According to DFT-r2SCAN, lead incorporated on the tin sublattice (PbSn) in Ag2MgSe4Sn (space group I-4) (on 1 of 4 sublattice sites) has a substitution energy of 0.74 eV.

At the DFT-PBEsol level, a neutral phosphorus vacancy (VP) in Ca4PSn (space group P4/mmm) (relative to the pure elements, supercell of 24 atoms) shows a formation enthalpy of 3.86 eV.

According to DFT-HSE06, TiRh3 (space group P63/mmc) has a near-Fermi-level density of states (DOS, window half-width ≈ 0.4 eV) of 0.598 states/eV per atom.

According to DFT (LDA), a neutral Sn vacancy in Cd5Sn3Se8 (space group R-3m) (32-atom cell) has a near-Fermi-level density of states (DOS, window half-width ≈ 0.4 eV) of 0.223 states/eV per atom.

According to DFT-r2SCAN, the (11-20) face of Co3NiPd3 (space group R3m) (slab thickness = 6.5 Å) has a surface formation energy of 1.82 J/m2.

According to DFT-HSE06, Al6CuRu3 (space group Amm2) has a near-Fermi-level density of states (DOS, window half-width ≈ 0.2 eV) of 0.253 states/eV per atom.

According to DFT-HSE06, a substitutional bromine atom (BrGe) in hexagonal-diamond Ge (space group P6_3/mmc) (on 1 of 48 sublattice sites) has a calculated occupied-unoccupied gap of 0.000 eV.

According to DFT-HSE06, a neutral bismuth vacancy (VBi) (site 1 of 2) in Bi3InTe6 (space group Cmc2_1) (40 atoms/cell) has a calculated max. energy gap near EF of 0.899 eV and a calculated occupied-unoccupied gap of 0.000 eV.

According to HSE06@PBE, the (11-20) face of HgMgTe2 (space group R3m) (slab thickness = 6.9 Å) has an E_vac − E_CBM of 3.70 eV.

At the DFT-r2SCAN level, BaIrO6Pt (space group P312) shows a largest local spin magnetic moment μ_spin of 1.154 μ_B.

According to DFT-HSE06, a (001)-oriented slab of Fe5GeNi6 (about 10 Å thick, orientation given in the ordered crystal's axes, with manganese in place of the outermost iron) has a calculated band-gap energy of 0.00 eV.

According to DFT-PBEsol, a neutral arsenic vacancy (VAs) (8-fold site) in As2BaSrZn (space group Cmc2_1) (30 atoms/cell) (remark: doubtful: the moment doesn't fit the electron count, so bands are partly filled on this k-mesh) has a total magnetization of the cell of 0.712 μ_B and a largest local spin magnetic moment μ_spin of 0.055 μ_B.

According to DFT-r2SCAN, the (110) face of full-Heusler AlCo2Mn (slab thickness = 6.0 Å) has a net magnetization of 1.46 μB/atom.

According to MACE-MPA-0 (machine-learned potential), the (11-20) face of PtSrZn (space group P-6m2) (slab thickness = 4.3 Å) has a surface formation energy of 0.71 J/m2.

At the DFT-HSE06 level, Cl6HgK2Mn (space group P-1) (remark: not the ground state) shows a largest local spin magnetic moment μ_spin of 4.583 μ_B.

At the DFT-HSE06 level, the (110) face of Ca4Se5Y (space group I4/m) (slab thickness = 13.0 Å) shows a near-Fermi-level density of states (DOS, window half-width ≈ 0.2 eV) of 0.237 states/eV per atom.

At the DFT (LDA) level, the (100) face of BaGePdSi2 (space group I4mm) (slab thickness = 4.4 Å) shows a work function Φ of 3.76 eV.

At the DFT-HSE06 level, Al4Ta2Zr (space group I4/mmm) shows a calculated band-gap energy of 0.00 eV.

At the N12-SX level, the (001) surface of PtSbAs (space group P213) (9.3 Å film) shows a calculated band-gap energy of 0.00 eV.

According to DFT (LDA), CdZnSiGeAs4 (space group I-4) has an atomic volume of 22.9 Å3/atom.

According to DFT-PBEsol, a neutral Ta-on-Nb antisite in TaNbMo6 (space group P4/mmm) (32-atom cell, from the pure elements) has a formation enthalpy of -0.12 eV.

At the DFT-HSE06 level, the (110) face of CaGeSr (space group F-43m) (slab thickness = 10.4 Å) shows an E_vac − E_CBM of 2.69 eV.

At the TASK level, a 2D sheet of HfS4Sn (space group Pmc2_1) (3L) shows a calculated band-gap energy of 1.16 eV.

According to DFT-PBEsol, magnesium incorporated on the aluminum sublattice (MgAl) (next to 9 Al and 3 Mn) in γ2-Al8Mn5 (space group R3m) (on 1 of 16 sublattice sites) has a substitution energy of 1.36 eV.

According to mBEEF, neutral antisite titanium on the vanadium sublattice (Ti_{V}) (site 2 of 2) in O6TaTiV2 (space group R3) (40 atoms/cell) (remark: doubtful) has a near-Fermi-level density of states (DOS, window half-width ≈ 0.4 eV) of 0.269 states/eV per atom, a spin polarisation in the vicinity of the Fermi level of -52.88 %, a total magnetization of the cell of 15 μ_B and a largest local spin magnetic moment μ_spin of 2.501 μ_B.

At the MS-B86bl level, ZrTiNb2I12 (space group C2/m) (remark: doubtful: it includes the strain energy of another functional's geometry) shows an E_f of -0.61 eV atom⁻¹.

At the DFT-r2SCAN level, the (100) face of Ag3Co5 (space group Imm2) (slab thickness = 5.3 Å) shows a net magnetization of 1.23 μB/atom.

According to DFT-r2SCAN, the (110) face of pyrite-type N2Si (slab thickness = 9.4 Å) has a valence band maximum below the vacuum level of 5.81 eV.

According to MACE-MPA-0 (machine-learned potential), Hf substituting for Np in NpP (space group Fm-3m) (1 in 16) has a substitution energy of -0.92 eV.

At the HISS level, the (110) face of AgRhTi4 (space group P4/mmm) (slab thickness = 8.5 Å) shows a near-Fermi-level density of states (DOS, window half-width ≈ 0.2 eV) of 0.615 states/eV per atom.

At the DFT-HSE06 level, a (010)-oriented slab of AgCo2F8Ni (about 10 Å thick, orientation given in the ordered crystal's axes, with hydrogen in place of the outermost fluorine) shows a work function Φ of 5.42 eV.

According to DFT-r2SCAN, the (100) surface of VSiSb (space group P4/nmm) (7.0 Å film) has a surface formation energy of 1.47 J/m2.